First-principles data

* the gas-phase reaction RhCp(CO)(OH2) → RhCp(CO) + H2O: a collision-limit estimate on PBE0-D3(BJ) (remark: not checked against measurements; a ground state's spin is unsure) log10 of an upper bound on the high-pressure rate constant in s⁻¹ (200 °C) 9.4, log10 of an upper bound on the high-pressure rate constant in s⁻¹ (300 °C) 10.7, log10 of an upper bound on the high-pressure rate constant in s⁻¹ (400 °C) 11.6